At the r²SCAN+rVV10 level, a 2-atom Mg cluster on Si(111), with one H on each top Si atom (lowest flat-lying form) shows a smallest Mg-Mg separation within the cluster of 3.34 angstrom, a shortest interatomic distance to H in the surface of 2.95 angstrom, a cluster charge by Bader (QTAIM) partitioning of 0.25 e, a Hirshfeld net spin population N↑ − N↓ of the cluster of 0.0 Bohr magnetons and an E_adh, frozen free-cluster reference (positive = bound) of 0.30 eV.